PuTaO4 (P2/c) was studied in r2SCAN, where its calculated E_g equals 0.82 eV.

Within r²SCAN+rVV10, C7H7N3O2S (P-1, no. 2) is found to have a hole eff. mass (12° from a) of 5.2 m_e, a m*_h (20° off [1−10]) of 9.3 m_e and a hole effective mass at 11° from the c* axis of 20 m_e.